At the transition-state theory on optB88-vdW//r2SCAN+rVV10 level, the reaction MoH(MeCp)(CO)(NO)* + H2 → MoH2(CO)(NO)* + MeCpH on Si(100)-(2×1), with one H on each dimer atom, carrying the product of Mo(MeCp)(CO)2(NO) → Mo(MeCp)(CO)(NO)* + CO (1.18 nm² cell, gas at 10 Pa) (remark: not checked against measurements; a lower path may exist; other bonds change too) shows a base-10 logarithm of the reverse rate coefficient in s⁻¹ at 250 °C of 12.5.
According to optB88-vdW//r2SCAN+rVV10, the reaction MoOCl4 → MoOCl3* + Cl* on clean (111) facet of Rh (0.99 nm² cell) (remark: not checked against measurements; its electronic state is in doubt; r2SCAN+rVV10's magnetism here may be an artefact) has a final-state energy with products adsorbed, relative to reactants at infinite separation of -3.70 eV.
According to transition-state theory on optB88-vdW//r2SCAN+rVV10, the reaction [C2H3O2]* + MoO2(acac)2 → acac* + [C2H3O2]MoO2(acac)* (MoO2(acac)2 = bis(acetylacetonato)dioxomolybdenum) at a full inhibitor layer of acetic acid (bound by AcOH + OH* → C2H3O2* + H2O; 5.4 per nm²), less one molecule per cell, on amorphous Al2O3 with 7.2 OH per nm² (1.11 nm² cell, gas at 10 Pa) (remark: not checked against measurements; from a constrained structure, not a true saddle; one patch of a glass that a learned potential made; the product can fall back, so it assumes a further step that takes 1 s; the reference layer relaxed to a lower form; the slab has a lower form; with estimated vibrations) has a log₁₀ of the net reaction rate per surface site (s⁻¹) at 150 °C, side reactions ignored of -22.2, a log₁₀ of the net reaction rate per surface site (s⁻¹) at 250 °C, side reactions ignored of -20.1 and a log₁₀ of the net reaction rate per surface site (s⁻¹) at 350 °C, side reactions ignored of -19.7.
At the rev-vdW-DF2//r2SCAN+rVV10 level, the reaction MoCl5 → MoCl5* (between the inhibitors) at a full inhibitor layer of butanethiol (bound by BuSH → C4H9S* + ½ H2; 5.6 per nm²), less one molecule per cell, on clean (110) facet of Cu (1.08 nm² cell) (remark: not checked against measurements; the inhibitors move aside, over an unknown barrier) shows a final-state energy with products adsorbed, relative to reactants at infinite separation of -2.13 eV.
At the r2SCAN+rVV10 level, H2 adsorbed on a full inhibitor layer of HCOOH (bound by HCOOH → CHO2* + ½ H2; 7.4 per nm²) on clean (110) facet of W (1.48 nm² cell) shows a minimum H(molecule)–O(surface) distance of 2.66 Å and a net QTAIM (Bader) charge of the adsorbed species of 0.00 e.
According to transition-state theory on r2SCAN+rVV10, the reaction O-H* + MoO2Cl2 → O-MoO2Cl* + HCl at a full inhibitor layer of aniline (bound by aniline + NH2* → C6H6N* + NH3; 3.8 per nm²), less one molecule per cell, on aminated (001) facet of monoclinic HfO2 with bridge sites occupied by NH2 at 3.8 groups/nm² and OH at 3.8 groups/nm² (1.06 nm² cell, gas at 10 Pa) (remark: not checked against measurements; from a constrained structure, not a true saddle; the slab has a lower form; the true top may be higher; with estimated vibrations) has a log10(A / s⁻¹) for the reaction from the adsorbed state at 400 °C of 14.0 and a log10 k_fwd (k_fwd in s⁻¹, adsorbed reactant) at 400 °C of 2.8.
According to r2SCAN+rVV10, the reaction [C6H5N]H* + TiBr4 → [C6H5N]TiBr3* + HBr at a full inhibitor layer of aniline (bound by aniline → C6H6N* + ½ H2; 4.5 per nm²), less one molecule per cell, on TiN (100), bare (1.78 nm² cell) (remark: not checked against measurements; from a constrained structure, not a true saddle; the top may be a constrained point on the way into the layer) has a transition-state energy relative to the separated reactants of -0.16 eV.
At the transition-state theory on r2SCAN+rVV10 level, bis(cyclopentadienyl)ruthenium adsorbed on NH2-terminated α-cristobalite SiO2(101) (4.9 NH2/nm²) (1.63 nm² cell) (remark: not checked against measurements; the slab has a lower form; the surface is metastable, as it has a lower form) shows an Arrhenius E_des for intact molecular desorption at 250 °C of 0.68 eV, a log10 of the prefactor of molecular desorption in s⁻¹ at 250 °C of 16.4, a log10(k_des/s⁻¹) for molecular desorption at 150 °C of 8.2, a log10(k_des/s⁻¹) for molecular desorption at 250 °C of 9.8, a log10(k_des/s⁻¹) for molecular desorption at 350 °C of 10.9 and a log10(k_des/s⁻¹) for molecular desorption at 450 °C of 11.6.